Calculations on La2FeAlO6 (P4/mmm) with HSE03 yield a maximum spin magnetic moment on a single atom of 4.208 Bohr magnetons. Calculations on trigonal Re2NiRbO8 (P-3) with DFT-r2SCAN yield a maximum spin magnetic moment on a single atom of 1.430 Bohr magnetons.